First-principles data

Crystal & Symmetry & Theory & Bulk elastic modulus [GPa] \\
\hline
Eu1 Mg1 O8 Si2 Sr2 & P-1 & r2SCAN & 111 \\
SrCuAl3 & I4mm & r2SCAN & 67 \\
HgTe3 & C2 & r2SCAN & 16 \\
TiPdPb & P-4 & r2SCAN & 117 \\
lanthanum nickel selenide La₃NiSe₄ & I-42d & r2SCAN & 69 \\
K4TeO5 & P-1 & r2SCAN & 46 \\
CaCoO3 & Pnma & r2SCAN & 183 \\
TiAl₅ intermetallic & P6₃22 & r2SCAN & 103 \\
Fe1 O3 Te1 & Pnma & r2SCAN+U & 77 \\
Al1 Ga1 Ge1 N4 Zn1 & I-4 & r2SCAN & 196 \\
Ag2 Se4 Si1 Sr1 & I222 & r2SCAN & 42 \\
CrVON & Pmm2 & r2SCAN & 219 \\
MgTlBi & P4/nmm & r2SCAN+rVV10 & 31 \\
LaCd₉Zn₂ intermetallic & I4₁/amd & r2SCAN & 67 \\
ZnTcO3 & Pca21 & r2SCAN & 217 \\
gadolinium silver oxide GdAgO₃ & Pbcm & r2SCAN & 124 \\